r2SCAN+rVV10 gives Ir(001) on YPO4(100) (zircon structure) (remark: this method failed a lab check: a work of adhesion's change between two substrates) a work of separation of 1.04 J/m², a work of adhesion (at most twice the metal's surface energy) of 1.04 J/m² and a contact angle of 135 degrees.
r2SCAN+rVV10 with HSE06 band edges gives cubic GaP(100) covered by cubic NaCl(100) a valence offset (film less substrate) of -3.36 eV and a conduction offset (film less substrate) of 1.11 eV.
r2SCAN+rVV10 with HSE06 band edges gives a tetragonal Ti5Si4(001)/cubic LiI(100) stack (remark: this method failed a lab check: a barrier's change between two metals on one substrate) an electron barrier of 2.42 eV and a hole barrier of 2.54 eV.
r2SCAN+rVV10 gives P-3m1 SiTe2(10-10) on Fm-3m KH(100) a shortest distance across of 3.28 Å and an interface dipole of 0.556 eV.
r²SCAN gives an AuLa gate electrode on a-HfO2 (remark: a learned potential made the glass; this method failed a lab check: effective work function on HfO₂) an effective work function of 3.42 eV.
r2SCAN+rVV10 predicts that 1L ZrSe2 contacted by TiS2 has a unrelaxed work of separation of 0.254 J/m², a spacing of 3.29 Å, a work function of the contact of 6.01 eV and a change of vacuum level on adding the sheet of -0.131 eV.
r2SCAN+rVV10 with HSE06 band edges gives trigonal CaMg2As2(0001) covered by cubic SrO(100) a valence offset (film less substrate) of -3.11 eV and a conduction offset (film less substrate) of -0.174 eV.
r2SCAN+rVV10 predicts that cubic KZnF3(100)/tetragonal Cu2CdSnS4(001) has a work of separation of 0.546 J/m², a shortest distance across of 2.22 Å and an interface dipole of 0.239 eV.
r²SCAN predicts that Tl2Ge2O7 [C2/m, monoclinic] has a shear modulus of 35 GPa and a Young's modulus of 96 GPa.
r2SCAN+rVV10 with HSE06 band edges predicts that monolayer SnS on In(001) (remark: this method failed a lab check: a barrier's change between two contacts, against spectra) has an electron barrier of 0.835 eV and a hole barrier of 1.30 eV.
HSE06 with spin–orbit coupling predicts that In0.4375Ga0.5625As0.1875P0.8125/In0.5625Al0.25Ga0.1875As0.0625P0.9375 on GaAs(001) has an electron barrier from the first layer into the second of 0.154 eV, a hole barrier from the first layer into the second of 0.187 eV, a computed first layer's gap of 1.74 eV and a computed second layer's gap of 2.08 eV.
HSE06 with spin–orbit coupling gives the ZnTe/ZnS0.5625Te0.4375 heterojunction on a (001) InP substrate an electron barrier from the first layer into the second of -0.527 eV, a hole barrier from the first layer into the second of 0.555 eV, a computed first layer's gap of 2.02 eV and a computed second layer's gap of 2.05 eV.